Relaxed structures from a DFT study of these cases:
- Zn on Ga's site with added H near the interface of Al2O3 on GaN(0001)
- Zn on Ga's site near the interface of Al2O3 on GaN(0001)

They can include metastable forms and reference structures, such as a clean host or a free molecule. Learned potentials proposed many of the starting structures, and made any amorphous part.

A periodic cell (Al52Ga74H5N75O79Zn, charge +2), relaxed in r2SCAN:
286
Lattice="11.4785 0 0 -0.4415 11.47 0 -0.3313 -0.3754 23.6772" pbc="T T T"
N 7.862 5.5 0.041
N 0.796 10.089 0.036
N 8.74 2.463 0.107
N 2.526 4.01 0.062
N 10.951 4.79 0.112
N 6.968 8.554 0.147
N 6.544 0.177 0.217
N 0.335 1.69 0.18
N 4.753 6.264 0.164
N 1.684 7.065 0.243
N 3.908 9.366 0.181
N 10.045 7.835 0.294
N 9.156 10.894 0.281
Ga 5.162 1.488 0.647
Ga 2.157 2.202 0.674
Ga 7.353 3.743 0.659
Ga 4.308 4.471 0.733
Ga 2.546 10.629 0.725
Ga 8.302 0.738 0.836
Ga 10.476 3.015 0.752
Ga 1.223 5.245 0.78
Ga 9.578 6.008 0.791
Ga 6.556 6.754 0.76
Ga 3.482 7.573 0.796
Ga 0.343 8.361 0.821
Ga 5.675 9.832 0.801
Ga 10.968 11.34 0.783
Ga 8.686 9.089 0.874
N 5.199 1.447 2.644
N 2.112 2.21 2.653
N 10.509 2.974 2.712
N 7.404 3.732 2.668
N 4.31 4.49 2.703
N 1.232 5.267 2.732
N 9.62 6.016 2.749
N 6.535 6.788 2.726
N 3.442 7.557 2.738
N 5.665 9.857 2.742
N 2.55 10.624 2.702
N 10.962 11.375 2.734
N 8.295 0.695 2.769
N 0.362 8.333 2.764
N 8.732 9.092 2.801
Ga 6.516 0.186 3.349
Ga 3.444 0.952 3.299
Ga 0.361 1.698 3.346
Ga 5.65 3.217 3.315
Ga 2.552 3.977 3.346
Ga 7.849 5.498 3.349
Ga 4.77 6.269 3.344
Ga 3.89 9.347 3.33
Ga 8.737 2.486 3.358
Ga 10.951 4.748 3.377
Ga 1.679 7.043 3.382
Ga 10.067 7.803 3.381
Ga 6.968 8.567 3.391
Ga 0.803 10.113 3.391
Ga 9.187 10.884 3.386
N 6.523 0.183 5.303
N 3.442 0.969 5.255
N 0.354 1.69 5.308
N 8.748 2.471 5.318
N 5.653 3.233 5.279
N 2.542 3.987 5.311
N 10.95 4.747 5.335
N 7.855 5.518 5.303
N 4.763 6.289 5.302
N 1.669 7.045 5.334
N 10.072 7.808 5.332
N 6.979 8.583 5.336
N 3.9 9.34 5.279
N 0.81 10.112 5.35
N 9.191 10.877 5.336
Ga 2.604 10.649 5.847
Ga 8.293 0.683 5.948
Ga 5.198 1.461 5.93
Ga 7.413 3.742 5.944
Ga 4.316 4.502 5.918
Ga 6.533 6.795 5.944
Ga 3.435 7.569 5.94
Ga 5.652 9.868 5.944
Ga -0.085 -0.084 5.997
Ga 2.105 2.204 5.963
Ga 10.515 2.961 5.979
Ga 1.227 5.266 5.989
Ga 9.614 6.024 5.958
Ga 0.349 8.326 5.997
Ga 8.753 9.09 5.97
N 2.764 10.701 7.79
N 11.347 -0.071 7.93
N 8.275 0.676 7.9
N 5.193 1.468 7.875
N 2.094 2.194 7.928
N 10.525 2.943 7.939
N 7.42 3.734 7.891
N 4.313 4.507 7.862
N 9.594 5.985 7.908
N 6.541 6.805 7.888
N 3.424 7.571 7.89
N 0.317 8.239 7.926
N 8.771 9.079 7.923
N 5.659 9.873 7.891
N 1.221 5.255 7.958
H 1.809 10.429 7.985
Ga 6.507 0.2 8.549
Ga 8.743 2.449 8.543
Ga 5.648 3.239 8.502
Ga 2.574 3.974 8.548
Ga 4.769 6.291 8.49
Ga 6.99 8.601 8.52
Ga 3.917 9.329 8.541
Ga 3.459 0.985 8.59
Ga 0.352 1.647 8.648
Ga 10.913 4.735 8.588
Ga 7.836 5.512 8.565
Ga 1.676 7.057 8.595
Ga 10.043 7.73 8.592
Ga 9.15 10.891 8.579
Zn 0.289 9.934 8.888
N 5.629 3.247 10.421
N 4.779 6.316 10.407
N 6.985 8.661 10.446
N 6.483 0.243 10.488
N 3.393 0.913 10.527
N 8.74 2.44 10.476
N 2.601 3.965 10.503
N 7.808 5.523 10.521
N 10.065 7.734 10.548
N 3.845 9.372 10.466
N 9.218 10.877 10.531
N 0.343 1.621 10.638
N 10.874 4.734 10.555
N 1.694 7.022 10.57
N 0.774 9.985 10.732
Ga 1.22 5.206 11.021
Ga 7.388 3.711 11.058
Ga 4.375 4.552 11.078
Ga 6.506 6.865 11.087
Ga 3.484 7.585 11.098
Ga 8.767 9.101 11.114
Ga 5.627 9.921 11.07
Ga 8.267 0.666 11.187
Ga 5.144 1.516 11.172
Ga 2.12 2.205 11.222
Ga 10.469 2.922 11.161
Ga 2.523 10.602 11.226
Ga 9.524 6.006 11.3
Ga 0.325 8.199 11.334
Ga -0.537 11.285 11.389
H 8.305 0.579 12.717
O 1.096 5.03 12.844
O 6.594 7.396 12.838
O 4.791 1.931 12.932
O 7.318 3.352 12.868
O 4.786 4.777 12.908
O 3.895 7.51 12.885
O 9.087 8.962 12.932
O 5.327 10.007 12.873
O 1.832 2.451 13.047
O 10.39 3 13.084
O 9.036 6.127 13.142
O 2.551 10.837 13.098
O 0.22 7.837 13.205
O -0.284 10.748 13.167
Al 5.603 3.299 13.75
Al 8.149 7.675 13.687
Al 0.502 3.594 13.807
Al 5.303 8.397 13.819
Al 8.719 2.901 13.904
Al 4.048 6.067 13.916
Al 4.159 10.912 13.948
Al 0.849 6.368 13.974
Al 10.565 9.202 14.126
Al 1.14 11.137 14.354
Al 2.837 2.397 14.535
O 8.66 1.32 14.746
O -0.283 5.217 14.838
O 2.453 6.184 14.755
Al 9.346 5.734 14.93
O 6.967 8.632 14.859
O 5.541 0.484 15.01
O 4.125 3.588 14.986
O 4.257 9.433 14.974
O 5.091 6.865 15.062
O 9.639 7.629 15.109
O 3.058 0.734 15.211
O 0.437 0.775 15.239
O 6.665 2.978 15.216
O 8.974 4.021 15.191
O 0.709 9.603 15.243
O 9.439 10.252 15.25
Al 10.155 0.511 15.393
O 1.365 3.143 15.357
Al 7.032 1.175 15.596
O 7.536 5.953 15.656
Al 7.95 9.651 15.961
Al 6.504 7.325 16.136
Al 7.454 4.231 16.287
Al 4.507 0.851 16.503
Al 2.45 6.512 16.497
Al -0.131 5.109 16.645
O 7.245 11.105 16.573
Al 0.626 2.009 16.662
Al 4.329 3.966 16.719
Al 4.085 9.178 16.666
O 10.314 1.509 16.838
O 0.749 6.589 16.818
O 2.619 8.225 16.853
Al 0.971 9.038 16.893
O 9.745 5.834 16.969
Al 9.606 7.617 17.037
O 7.959 8.277 17.095
O 6.146 1.462 17.208
O 3.799 2.372 17.271
O 5.908 4.535 17.352
O 3.206 5.212 17.413
O 5.332 8.066 17.354
O 10.753 8.906 17.442
O 0.062 3.612 17.523
O 3.984 10.768 17.468
O 8.489 3.839 17.777
Al 9.508 2.461 18.047
Al 7.124 0.377 18.089
O 1.512 1.422 18.149
O 1.548 9.844 18.47
Al 9.054 5.37 18.705
O 8.474 1.186 18.777
Al 3.271 2.316 18.956
O 9.685 7.221 19.014
Al 5.069 7.683 19.065
Al 10.27 9.323 19.117
Al 1.532 -0.026 19.202
Al 5.881 4.641 19.178
O 5.9 10.798 19.262
O -0.633 11.038 19.301
Al 0.306 3.475 19.386
O 2.137 3.683 19.387
Al 2.917 5.331 19.372
O 4.639 6.016 19.418
O 1.651 6.647 19.437
O 3.744 8.816 19.442
O 8.682 10.131 19.374
Al 4.09 10.656 19.366
O 10.544 2.215 19.494
O 10.69 4.962 19.482
O 3.39 0.603 19.606
Al 1.937 8.449 19.65
Al 9.859 0.511 19.684
O 4.804 3.271 19.658
O 7.519 5.215 19.703
Al -0.209 6.676 19.831
O 6.498 8.096 19.94
Al 7.11 9.691 19.867
O 0.103 8.513 20.088
O 1.576 -0.284 21.138
O 6.721 2.075 21.349
O 0.524 3.61 21.317
O 3.031 5.158 21.304
O 3.978 10.627 21.332
O 9.326 0.639 21.419
Al 5.232 2.94 21.523
O 5.798 4.768 21.537
O 2.033 8.641 21.475
O 3.408 2.289 21.556
O 8.948 3.86 21.579
Al 7.593 5.133 21.629
O 10.789 6.329 21.573
O 7.235 9.761 21.641
Al 3.163 0.46 21.659
O 8.02 6.918 21.729
O 4.832 7.643 21.749
Al 2.231 3.647 21.832
O 10.024 9.267 21.754
Al 0.471 9.589 21.756
Al 8.341 2.136 21.887
Al 10.598 4.523 21.891
Al 6.631 8.069 21.875
Al 4.476 5.898 21.97
Al 3.663 9.002 21.992
Al 9.625 7.531 22.14
Al 8.76 10.482 22.133
H -0.023 1.293 22.835
H 6.25 -0.226 22.872
H 1.345 6.718 22.899
N 3.093 0.514 23.647
N 5.262 2.869 23.647

A periodic cell (Al52Ga74H5N75O79Zn, charge +1, net moment 1 μB), relaxed in r2SCAN:
286
Lattice="11.4785 0 0 -0.4415 11.47 0 -0.3313 -0.3754 23.6772" pbc="T T T"
N 7.858 5.492 0.033
N 0.794 10.082 0.033
N 8.739 2.453 0.104
N 2.527 3.999 0.067
N 10.951 4.779 0.107
N 6.961 8.549 0.146
N 6.539 0.168 0.226
N 0.336 1.681 0.182
N 4.75 6.259 0.162
N 1.684 7.056 0.243
N 3.905 9.361 0.183
N 10.042 7.828 0.291
N 9.154 10.886 0.28
Ga 5.159 1.479 0.661
Ga 2.159 2.189 0.685
Ga 7.352 3.732 0.661
Ga 4.311 4.463 0.737
Ga 2.544 10.622 0.732
Ga 8.299 0.729 0.84
Ga 10.475 3.004 0.753
Ga 1.222 5.233 0.777
Ga 9.574 5.994 0.784
Ga 6.555 6.745 0.761
Ga 3.484 7.568 0.8
Ga 0.342 8.351 0.821
Ga 5.668 9.824 0.816
Ga 10.966 11.332 0.787
Ga 8.68 9.082 0.871
N 5.187 1.434 2.657
N 2.114 2.193 2.66
N 10.504 2.963 2.71
N 7.396 3.72 2.666
N 4.308 4.483 2.704
N 1.228 5.247 2.723
N 9.61 5.999 2.735
N 6.532 6.781 2.725
N 3.443 7.556 2.74
N 2.54 10.614 2.703
N 10.957 11.367 2.734
N 8.289 0.685 2.771
N 0.354 8.319 2.763
N 8.718 9.089 2.795
N 5.648 9.85 2.756
Ga 3.434 0.929 3.329
Ga 0.358 1.691 3.346
Ga 5.641 3.208 3.319
Ga 2.552 3.965 3.344
Ga 7.84 5.488 3.345
Ga 4.766 6.265 3.345
Ga 6.51 0.178 3.358
Ga 8.729 2.477 3.358
Ga 10.944 4.74 3.369
Ga 1.684 7.023 3.357
Ga 10.045 7.788 3.352
Ga 6.955 8.562 3.395
Ga 3.87 9.349 3.359
Ga 0.797 10.104 3.392
Ga 9.182 10.878 3.387
N 6.521 0.173 5.311
N 3.425 0.927 5.29
N 0.353 1.686 5.305
N 8.743 2.46 5.318
N 5.644 3.217 5.282
N 2.546 3.97 5.307
N 10.944 4.741 5.327
N 7.843 5.504 5.299
N 4.761 6.283 5.303
N 1.68 7.008 5.303
N 10.036 7.784 5.3
N 6.965 8.581 5.341
N 3.865 9.347 5.313
N 9.19 10.872 5.337
N 0.781 10.079 5.35
Ga 5.188 1.442 5.935
Ga 7.405 3.727 5.941
Ga 4.316 4.493 5.916
Ga 9.601 6.006 5.949
Ga 6.53 6.788 5.941
Ga 3.432 7.56 5.938
Ga 0.331 8.261 5.869
Ga -0.084 -0.088 5.993
Ga 8.293 0.673 5.957
Ga 2.108 2.191 5.965
Ga 10.51 2.956 5.965
Ga 1.229 5.239 5.973
Ga 8.746 9.086 5.961
Ga 5.631 9.863 5.954
Ga 2.545 10.623 5.975
N 0.286 8.072 7.821
N -0.104 -0.03 7.926
N 8.301 0.661 7.911
N 5.207 1.464 7.882
N 2.108 2.196 7.932
N 10.51 2.971 7.927
N 7.419 3.731 7.89
N 4.32 4.511 7.862
N 1.225 5.231 7.947
N 9.588 5.996 7.901
N 6.546 6.81 7.886
N 3.427 7.574 7.891
N 8.775 9.089 7.916
N 5.636 9.874 7.902
N 2.608 10.665 7.899
H 0.481 9.043 8.028
Ga 8.74 2.445 8.539
Ga 5.649 3.241 8.501
Ga 2.585 3.967 8.544
Ga 4.777 6.299 8.485
Ga 6.984 8.612 8.513
Ga 3.861 9.363 8.549
Ga 6.524 0.194 8.55
Ga 3.476 0.957 8.581
Ga 0.337 1.717 8.626
Ga 10.905 4.752 8.578
Ga 7.836 5.511 8.556
Ga 1.714 7 8.579
Ga 10.007 7.743 8.594
Ga 9.216 10.877 8.588
Zn 0.923 10.578 8.875
N 5.641 3.257 10.423
N 4.788 6.322 10.405
N 7.001 8.665 10.441
N 6.498 0.247 10.494
N 3.409 0.923 10.543
N 8.748 2.451 10.474
N 2.609 3.976 10.504
N 10.88 4.747 10.548
N 7.821 5.532 10.516
N 1.703 7.029 10.549
N 10.076 7.751 10.533
N 3.86 9.376 10.487
N 9.235 10.887 10.534
N 0.354 1.641 10.63
N 0.82 10.031 10.71
Ga 1.228 5.214 11.009
Ga 7.399 3.72 11.054
Ga 4.385 4.558 11.072
Ga 6.519 6.869 11.074
Ga 3.495 7.587 11.092
Ga 8.783 9.113 11.102
Ga 5.645 9.922 11.062
Ga 8.286 0.673 11.18
Ga 5.162 1.525 11.17
Ga 2.134 2.217 11.22
Ga 10.478 2.934 11.151
Ga 9.539 6.019 11.286
Ga 0.346 8.24 11.263
Ga 2.569 10.614 11.276
Ga -0.077 -0.18 11.37
H 8.318 0.607 12.712
O 1.102 5.042 12.835
O 6.603 7.391 12.832
O 4.817 1.936 12.935
O 7.326 3.373 12.872
O 4.782 4.78 12.908
O 3.895 7.506 12.887
O 9.092 8.971 12.925
O 5.353 9.994 12.875
O 1.84 2.465 13.054
O 10.396 3.009 13.08
O 9.046 6.135 13.134
O 2.58 10.851 13.139
O 0.232 7.863 13.165
O -0.263 10.752 13.156
Al 5.609 3.31 13.745
Al 8.159 7.68 13.673
Al 0.504 3.608 13.799
Al 5.314 8.377 13.812
Al 8.728 2.905 13.894
Al 4.037 6.063 13.919
Al 0.844 6.39 13.945
Al 4.2 10.888 13.949
Al 10.578 9.214 14.098
Al 1.146 11.158 14.357
Al 2.828 2.419 14.553
O 8.654 1.329 14.75
O -0.283 5.237 14.826
O 2.438 6.2 14.756
Al 9.348 5.737 14.92
O 6.976 8.623 14.854
O 5.53 0.484 15.018
O 4.12 3.608 14.993
O 4.278 9.418 14.978
O 5.096 6.854 15.057
O 9.652 7.63 15.102
O 0.424 0.794 15.219
O 6.657 2.983 15.223
O 8.982 4.02 15.188
O 0.717 9.623 15.245
O 9.443 10.252 15.238
O 3.03 0.77 15.251
Al 10.147 0.511 15.386
O 1.349 3.166 15.366
Al 7.024 1.18 15.597
O 7.54 5.948 15.65
Al 7.957 9.647 15.954
Al 6.509 7.32 16.131
Al 7.461 4.229 16.288
Al 4.494 0.855 16.508
Al 2.434 6.508 16.502
Al -0.141 5.087 16.634
O 7.244 11.1 16.565
Al 0.619 1.998 16.657
Al 4.34 3.975 16.726
Al 4.083 9.169 16.668
O 10.312 1.477 16.847
O 2.605 8.226 16.847
O 0.747 6.545 16.863
Al 0.978 9.077 16.897
O 9.741 5.83 16.964
Al 9.62 7.615 17.027
O 7.969 8.273 17.088
O 6.144 1.456 17.211
O 3.807 2.383 17.282
O 5.919 4.538 17.362
O 3.219 5.222 17.413
O 5.334 8.056 17.351
O 10.764 8.907 17.44
O 0.021 3.586 17.52
O 3.98 10.763 17.462
O 8.495 3.833 17.776
Al 9.526 2.461 18.044
Al 7.13 0.373 18.085
O 1.504 1.414 18.141
O 1.554 9.854 18.476
Al 9.058 5.368 18.701
O 8.477 1.188 18.773
Al 3.288 2.324 18.97
O 9.694 7.224 19.008
Al 5.071 7.678 19.065
Al 10.267 9.312 19.119
Al 1.529 -0.02 19.208
Al 5.888 4.64 19.192
O 5.9 10.795 19.256
O -0.634 11.028 19.306
Al 0.308 3.47 19.386
O 2.135 3.685 19.365
Al 2.921 5.328 19.373
O 4.643 6.013 19.422
O 1.662 6.647 19.449
O 3.745 8.813 19.428
O 8.678 10.126 19.361
Al 4.087 10.655 19.362
O 10.549 2.207 19.502
O 10.696 4.961 19.472
O 3.392 0.604 19.601
Al 9.858 0.505 19.681
O 4.808 3.271 19.666
O 7.528 5.214 19.704
Al 1.94 8.449 19.651
Al -0.201 6.672 19.825
O 6.498 8.094 19.938
Al 7.109 9.689 19.866
O 0.11 8.509 20.084
O 1.577 -0.283 21.138
O 6.725 2.074 21.342
O 0.53 3.612 21.31
O 3.035 5.145 21.303
O 3.977 10.622 21.326
O 9.324 0.63 21.415
O 3.404 2.284 21.548
Al 5.236 2.935 21.54
O 5.801 4.766 21.53
O 2.037 8.645 21.472
O 8.952 3.854 21.575
Al 7.596 5.129 21.64
O 10.787 6.323 21.566
O 7.235 9.758 21.638
Al 3.163 0.456 21.668
O 8.019 6.917 21.727
O 4.829 7.64 21.742
O 10.021 9.262 21.743
Al 2.232 3.642 21.849
Al 0.472 9.588 21.759
Al 8.342 2.13 21.89
Al 10.601 4.517 21.894
Al 6.629 8.066 21.881
Al 4.476 5.894 21.973
Al 3.664 9.001 22.002
Al 9.625 7.526 22.14
Al 8.76 10.477 22.136
H -0.017 1.284 22.837
H 6.244 -0.237 22.881
H 1.348 6.711 22.9
N 3.092 0.506 23.647
N 5.259 2.859 23.646

A periodic cell (Al52Ga74H5N75O79Zn, charge +1, net moment 1 μB), relaxed in r2SCAN:
286
Lattice="11.4785 0 0 -0.4415 11.47 0 -0.3313 -0.3754 23.6772" pbc="T T T"
N 7.858 5.501 0.038
N 0.792 10.09 0.035
N 8.738 2.461 0.107
N 2.523 4.009 0.071
N 10.95 4.789 0.118
N 6.961 8.556 0.149
N 6.538 0.175 0.226
N 0.334 1.689 0.186
N 4.747 6.267 0.168
N 1.682 7.065 0.249
N 3.903 9.367 0.187
N 10.043 7.836 0.293
N 9.153 10.892 0.284
Ga 5.158 1.487 0.662
Ga 2.157 2.198 0.689
Ga 7.352 3.741 0.665
Ga 4.309 4.47 0.741
Ga 2.542 10.63 0.737
Ga 8.298 0.736 0.842
Ga 10.473 3.012 0.758
Ga 1.222 5.245 0.79
Ga 9.574 6.006 0.796
Ga 6.553 6.753 0.765
Ga 3.479 7.575 0.811
Ga 0.341 8.36 0.828
Ga 5.667 9.831 0.818
Ga 10.966 11.339 0.791
Ga 8.681 9.086 0.879
N 5.186 1.443 2.656
N 2.113 2.204 2.663
N 10.503 2.974 2.714
N 7.397 3.73 2.67
N 4.307 4.491 2.708
N 1.228 5.264 2.736
N 9.613 6.015 2.749
N 6.53 6.788 2.728
N 2.54 10.623 2.706
N 10.956 11.375 2.738
N 8.288 0.694 2.772
N 3.437 7.563 2.751
N 0.355 8.332 2.767
N 8.723 9.091 2.804
N 5.65 9.856 2.757
Ga 3.434 0.938 3.33
Ga 0.356 1.7 3.347
Ga 5.642 3.216 3.322
Ga 2.549 3.976 3.349
Ga 4.763 6.272 3.348
Ga 6.508 0.186 3.358
Ga 8.729 2.486 3.361
Ga 10.944 4.749 3.377
Ga 7.841 5.498 3.351
Ga 1.673 7.043 3.386
Ga 10.059 7.802 3.381
Ga 6.957 8.568 3.396
Ga 3.871 9.357 3.361
Ga 0.797 10.112 3.404
Ga 9.18 10.885 3.387
N 6.518 0.181 5.309
N 3.427 0.94 5.29
N 0.349 1.697 5.306
N 8.742 2.469 5.32
N 5.645 3.225 5.285
N 2.542 3.982 5.311
N 10.944 4.748 5.334
N 7.848 5.514 5.305
N 4.76 6.288 5.305
N 1.666 7.037 5.336
N 10.061 7.803 5.332
N 6.968 8.584 5.341
N 3.871 9.352 5.313
N 9.182 10.879 5.335
N 0.785 10.104 5.355
Ga 5.187 1.45 5.939
Ga 7.407 3.736 5.943
Ga 4.315 4.498 5.918
Ga 6.53 6.793 5.943
Ga 3.432 7.565 5.944
Ga 11.383 -0.074 5.987
Ga 8.287 0.681 5.954
Ga 2.105 2.2 5.964
Ga 10.509 2.964 5.973
Ga 1.225 5.255 5.983
Ga 9.608 6.02 5.959
Ga 0.34 8.309 5.994
Ga 8.747 9.091 5.964
Ga 5.637 9.869 5.951
Ga 2.557 10.635 5.972
N 11.363 -0.051 7.93
N 8.29 0.666 7.906
N 5.189 1.458 7.885
N 2.102 2.193 7.928
N 10.52 2.956 7.935
N 7.419 3.733 7.893
N 4.317 4.507 7.863
N 9.599 6.004 7.908
N 6.544 6.806 7.888
N 3.429 7.568 7.894
N 0.332 8.248 7.94
N 8.771 9.084 7.916
N 5.647 9.873 7.897
N 2.599 10.648 7.909
N 1.224 5.24 7.954
Zn 0.8 10.078 8.447
Ga 6.513 0.196 8.545
Ga 8.743 2.445 8.535
Ga 5.645 3.232 8.497
Ga 2.582 3.965 8.541
Ga 4.774 6.293 8.486
Ga 6.989 8.604 8.51
Ga 3.875 9.355 8.529
Ga 3.439 0.929 8.572
Ga 0.355 1.668 8.621
Ga 10.908 4.746 8.575
Ga 7.844 5.516 8.555
Ga 1.683 7.039 8.567
Ga 10.066 7.768 8.575
Ga 9.198 10.872 8.566
N 5.638 3.252 10.419
N 4.787 6.313 10.406
N 7.006 8.654 10.44
N 6.489 0.242 10.491
N 3.413 0.93 10.529
N 8.743 2.445 10.473
N 2.613 3.952 10.502
N 7.811 5.521 10.515
N 1.716 6.989 10.549
N 10.052 7.724 10.53
N 3.885 9.356 10.468
N 9.207 10.878 10.517
N 0.349 1.643 10.625
N 10.879 4.74 10.551
N 0.831 9.967 10.942
Ga 7.394 3.711 11.049
Ga 1.235 5.18 11.007
Ga 10.469 2.936 11.145
Ga 4.385 4.551 11.069
Ga 6.515 6.861 11.073
Ga 3.497 7.576 11.088
Ga 8.783 9.099 11.097
Ga 5.662 9.911 11.057
Ga 8.268 0.671 11.175
Ga 5.164 1.527 11.164
Ga 2.134 2.201 11.22
Ga 0.313 8.093 11.249
Ga 2.656 10.631 11.21
Ga -0.147 -0.123 11.315
Ga 9.521 5.996 11.283
H 0.785 10.013 11.989
H 8.322 0.6 12.707
O 1.1 5.026 12.837
O 6.598 7.391 12.83
O 4.808 1.934 12.931
O 7.32 3.365 12.869
O 4.779 4.778 12.908
O 3.892 7.509 12.885
O 9.092 8.969 12.923
O 5.349 9.998 12.868
O 1.832 2.448 13.052
O 10.39 3.001 13.078
O 9.04 6.133 13.136
O -0.27 10.769 13.142
O 2.581 10.856 13.106
O 0.225 7.839 13.17
Al 5.605 3.307 13.743
Al 8.153 7.679 13.67
Al 0.498 3.595 13.799
Al 5.309 8.383 13.809
Al 8.721 2.904 13.893
Al 4.039 6.066 13.914
Al 4.193 10.896 13.939
Al 0.844 6.371 13.953
Al 10.563 9.209 14.108
Al 1.147 11.177 14.364
Al 2.828 2.417 14.546
O 8.648 1.329 14.749
O -0.288 5.227 14.829
O 2.441 6.193 14.753
Al 9.343 5.737 14.922
O 6.972 8.628 14.851
O 5.524 0.488 15.016
O 4.119 3.602 14.992
O 4.272 9.427 14.971
O 5.091 6.86 15.056
O 9.649 7.636 15.102
O 0.414 0.796 15.223
O 3.025 0.762 15.239
O 6.652 2.985 15.221
O 8.973 4.021 15.186
O 0.71 9.629 15.232
O 9.436 10.257 15.236
Al 10.138 0.516 15.393
O 1.351 3.159 15.361
Al 7.019 1.183 15.597
O 7.535 5.952 15.651
Al 7.95 9.651 15.953
Al 6.504 7.324 16.13
Al 7.455 4.232 16.287
Al 4.492 0.856 16.509
Al 2.436 6.513 16.497
Al -0.143 5.096 16.638
O 7.241 11.104 16.565
Al 0.615 2.005 16.659
Al 4.334 3.975 16.725
Al 4.081 9.175 16.663
O 10.305 1.49 16.848
O 0.744 6.562 16.845
O 2.604 8.232 16.836
Al 0.972 9.074 16.889
O 9.737 5.836 16.96
Al 9.614 7.62 17.029
O 7.964 8.277 17.086
O 6.141 1.458 17.21
O 3.802 2.382 17.282
O 5.33 8.063 17.349
O 5.913 4.539 17.36
O 3.213 5.223 17.41
O 10.757 8.915 17.435
O 0.029 3.596 17.518
O 3.977 10.767 17.461
O 8.49 3.839 17.775
Al 9.516 2.466 18.049
Al 7.127 0.376 18.086
O 1.5 1.415 18.138
O 1.548 9.856 18.469
Al 9.054 5.375 18.702
O 8.473 1.191 18.776
Al 3.288 2.328 18.974
O 9.689 7.23 19.003
Al 5.068 7.685 19.064
Al 10.265 9.32 19.116
Al 1.527 -0.017 19.205
Al 5.884 4.646 19.192
O 5.897 10.799 19.257
O -0.637 11.035 19.305
Al 0.304 3.479 19.387
O 2.133 3.689 19.367
Al 2.918 5.334 19.375
O 4.639 6.018 19.417
O 1.657 6.651 19.443
O 3.74 8.818 19.425
O 8.675 10.131 19.358
Al 4.084 10.658 19.364
O 10.545 2.215 19.501
O 10.695 4.97 19.461
O 3.389 0.608 19.6
Al 9.855 0.51 19.684
O 4.806 3.276 19.666
O 7.524 5.219 19.705
Al 1.935 8.454 19.65
Al -0.207 6.678 19.825
O 6.494 8.1 19.938
Al 7.107 9.694 19.869
O 0.105 8.514 20.081
O 1.575 -0.279 21.136
O 6.725 2.086 21.343
O 0.526 3.624 21.312
O 3.033 5.153 21.304
O 3.972 10.626 21.327
O 9.321 0.636 21.417
O 3.4 2.291 21.548
Al 5.234 2.943 21.544
O 5.798 4.776 21.533
O 2.033 8.649 21.471
O 8.953 3.863 21.579
Al 7.594 5.137 21.644
O 10.782 6.328 21.565
O 7.234 9.764 21.639
Al 3.159 0.462 21.671
O 8.017 6.924 21.728
O 4.825 7.646 21.744
O 10.02 9.268 21.744
Al 0.469 9.594 21.762
Al 8.341 2.138 21.894
Al 2.229 3.65 21.853
Al 10.599 4.525 21.909
Al 6.627 8.073 21.885
Al 4.472 5.901 21.981
Al 3.659 9.006 22.007
Al 9.623 7.532 22.144
Al 8.759 10.483 22.141
H -0.02 1.291 22.841
H 6.243 -0.23 22.882
H 1.347 6.718 22.905
N 3.09 0.513 23.648
N 5.258 2.868 23.647
